Calculated properties

transition state of the gas-phase reaction Hf(CH3O)(MeCp)2(CH3) + SiH3NHSiH3 → Hf(N(SiH3)2)(CH3O)(MeCp)2 + CH4, singlet path; second reactant: a molecular model of an imide bridge; surface modeled: silicon nitride
functional: ωB97X-D3(BJ)
MBO(O–Si) for the additional bond between reactants 1 and 2: 0.38
sum of Hirshfeld charges on the atoms of the first reactant: 0.33 e